DFT results

W3VZr2 in #123 / mBEEF (remark: doubtful: it includes the strain energy of another functional's geometry) / ΔEf 0.2 eV/atom
Ba2SrHgO4 in P2/m / DFT (PBEsol) (remark: doubtful) / ε∞ (isotropic average) 4.919 / long-wavelength index of refraction (isotropic average) 2.218
IrN2 (iridium pernitride) in #14, -2.25% biaxial strain in the (100) plane, other dimensions held / hybrid DFT (HSE06) / mean NN distance 1.595 angstrom / minimum first-shell distance around Ir 1.992 angstrom / d_max from Ir to its first coordination shell 2.062 angstrom
PdBaS2 in #63, -3% biaxial strain in the (001) plane / hybrid DFT (HSE06) / me* 0.53 m₀
Ge6SnSi3C6 in #6, +1% biaxial strain in the (001) plane / TASK / me* 0.26 m₀
RhCu4Al5 in C2/m / DFT (LDA) (remark: doubtful: it includes the strain energy of another functional's geometry) / ΔEf -0.4 eV/atom
AgYHfMg in #99 / PET-MAD-S 1.6 (machine-learned potential) / average volume per atom 23 Å³ per atom
CdPt3Mg4 in #123 / r²SCAN-L (remark: doubtful: it includes the strain energy of another functional's geometry) / ΔEf -0.7 eV/atom
NiCo4RuTi4 in #123, -0.75% biaxial strain in the (001) plane / DFT (PBEsol) / density of states within about 0.2 eV of the Fermi energy 0.987 states/eV per atom / energy relative to the unstrained structure 2.140 meV atom⁻¹ / avg. in-plane stress (+ = tension) -3.095 GPa
Cd4Pd6SnPb in C2/m / hybrid DFT (HSE06) / calculated energy gap 0.0 eV
Al2In3BP6 in #156, at 1.5 GPa / r²SCAN+D3(BJ) (remark: doubtful: the gap is so narrow that the bands may be crossed or inverted) / calculated minimum direct energy gap 0.114 eV
CdZnCaSeO6 in #146 / LMBJ / orientationally averaged effective hole mass (harmonic average) 5.321 m₀